crystal  space group  case  method  result  expt.
Ta2O5 (010)  Pmmn  19.5 Å film  PBEsol  electron affinity χ 4.73 eV  Ta2O5 (phase not stated): electron affinity 3.3 eV
TaNbN  P3m1  neutral C interstitial, 27-atom cell  PBEsol  greatest distance moved by any host atom 0.177 Å  -
Cs2AlGaS4  C2  -  rev-vdW-DF2  directional harmonic mean hole mass ⟨1/mh*⟩⁻¹ 2.067 mₑ  -
Ga5AlP5As  Pm  Sn substituting for Ga (site 1 of 5), 1 in 10  LDA  substitutional energy 1.66 eV  -
ZrTa2Ga9  C2/m  -  PBEsol  min. internuclear distance 2.678 Å  -
Ti2OSSe  P-6m2  -  LDA  mean density of states in a window of roughly ±0.4 eV centred on EF 0.650 states/eV per atom  -
ordered Ta0.5Nb0.5W  P2/m  -  LDA  mean density of states in a window of roughly ±0.4 eV centred on EF 0.643 states/eV per atom  -
Mg2PCl (11-20)  P-6m2  6.7 Å film  PBEsol  electron affinity χ 3.34 eV  -
Mg3SeTe2 (10-10)  P6_3mc  11.7 Å film  PBE  average nearest-neighbor distance ⟨dNN⟩ 2.664 Å; film thickness t from the outermost nuclear positions 9.809 Å; min. internuclear distance 2.461 Å  -
Mg2BeCd2Te5  R3m  As on the Te site (site 2 of 5), 6.67% As  PBE  unit-cell parameter a 4.462 Å; length of lattice vector c 56.04 Å; average nearest-neighbor distance at the 4-coordinate dopant site 2.611 Å; change in average atomic volume -1.762 %  -
InGaNAs (11-20)  P3m1  7.4 Å film  PBE  surface energy σ -0.19 J/m^2  -
TiO2(B)  -  (001)-oriented surface, 12.7 Å film  HSE03  electron affinity χ 4.04 eV  TiO2 (phase not stated): electron affinity 4.1 eV